{"compound": "amorphous InGaZnO4 of low density (5.24 g/cm³)", "system": "Ga atom (bonded to 4 O; 3.77 Å from the defect) at an O vacancy holding two H (charge 0; as two H on metals; the missing O was bonded to 2 Ga and 1 Zn; nearest metals Ga at 1.7 Å, Ga at 1.9 Å, Zn at 3.4 Å, In at 3.9 Å and Ga at 4.1 Å)", "method": "LAK on r2SCAN geometries", "remark": "such values missed their lab check; a learned potential made the glass", "gallium-71 quadrupolar coupling C_Q [MHz]": 15.0}
{"compound": "glassy Ga2O3", "system": "Ga atom (with a share of the trapped electrons; neighbours O at 1.81, 1.91 and 1.96 Å; nearest metal Ga at 2.48 Å; 1.55 Å from the defect) at an O vacancy (charge 0; the missing O was bonded to 4 Ga; nearest metals Ga at 1.5 Å, Ga at 1.8 Å, Ga at 2.3 Å, Ga at 2.3 Å and Ga at 3.4 Å)", "method": "LAK on r2SCAN geometries", "remark": "such values missed their lab check; a learned potential made the glass", "gallium-71 quadrupolar coupling C_Q [MHz]": -34.0, "EFG tensor asymmetry": 0.28}